When GdAgAu₆ (space group Fm-3m) is calculated with a learned potential, on a structure that the potential relaxed and DFT didn't, the V_MLIP (MLIP-relaxed geometry, not DFT-relaxed) is 18.04 Å^3/atom, the MLFF formation energy E_form of the MLFF-optimised structure without DFT re-optimisation is -0.216 eV per atom and the energy relative to competing phases from a machine-learning potential, on a geometry optimized with the potential but not with DFT is 126 meV/atom.
When AgMoO₂F₄ (space group P-1) is calculated with r2SCAN+U, the net magnetization is 0.00 μB/atom.
We ran r²SCAN on aragonite (CaCO₃) and found that its density ρ is 2.96 g/cm^3, its energy relative to the most stable decomposition products is -223 meV/atom and its cohesive energy (E_coh) is 6.08 eV per atom. In the lab, CaCO3 (Pnma) shows a density of 2.95 g/cm³ (aragonite, from specific gravity). In the lab, CaCO3 (R-3c) shows a cohesive energy of 5.916 eV per atom.
When CaBiO2I (space group Cmcm) is calculated with r2SCANh, the cell volume per atom is 21.6 Å^3/atom.
When K₂Ge₄Se₄S₅ (space group P1) is calculated with r²SCAN, the density ρ is 3.45 g/cm^3, the energy relative to the most stable decomposition products is 54 meV/atom and the cohesive energy (E_coh) is 3.41 eV per atom.
When Tm₂S₃ (space group P-1) is calculated with mBJ (remark: 4f levels left out), the computed offset of the smallest direct gap above Eg from the modified Becke–Johnson (mBJ) potential is 0.06 eV.
We ran r2SCAN+U on ordered inverse spinel Mg₂MnO₄ and found that its enthalpy of formation is -2.60 eV per atom.
When ThZrMn₄ (space group Cmc2₁) is calculated with r²SCAN, the computed bandgap energy is 0.00 eV.
When Na₃PO₄ (space group P-42₁c) is calculated with HSE06, the computed bandgap energy is 6.14 eV.
When CsCu₂I₃ (space group Cmcm) is calculated with HSE06, the computed bandgap energy is 3.60 eV.
When LiMnGeF7 (space group Pnn2) is calculated with r2SCAN+rVV10, the density ρ is 3.91 g/cm^3 and the cohesive energy (E_coh) is 4.41 eV per atom.
When NiRe₂O₈ (space group P-3m1) is calculated with r2SCAN+U, the computed minimum direct energy gap is 4.27 eV.